crystal & symmetry & theory & theoretical band gap [eV] \\
\hline
NaBa4Al2B8O18Br3 & P42nm & r2SCAN0 & 6.00 \\
ordered MgTe0.25S0.75 & R3m, rhombohedral & G0W0 with spin-orbit coupling & 2.81 \\
strontium diazide & Fddd, orthorhombic & DD-r2SCANH with spin-orbit coupling & 6.69 \\
β-sodium disulphide & P63/mmc, hexagonal & hybrid DFT (HSE06) & 2.35 \\
Th3P2N2 & R-3m, rhombohedral & hybrid DFT (HSE06) & 1.37 \\
CoCrO4 & Cmcm & DFT (r2SCAN) & 0.55 \\
ZrMoO5 & Pnma, orthorhombic & r2SCANh & 3.65 \\
RbCO2N4 & P-1 & G0W0 with spin-orbit coupling & 4.75 \\